Simulation summary

| crystal | symmetry | case | theory | mean distance to the closest neighbouring atom [Å] | slab thickness d between the centres of the outermost atoms [Å] | minimum atomic pair distance r_min [Å] |
|---|---|---|---|---|---|---|
| LiAlSe2 | Pna21 | (010) surface, 4.1 Å film | HSE | 2.537 | 2.158 | 2.461 |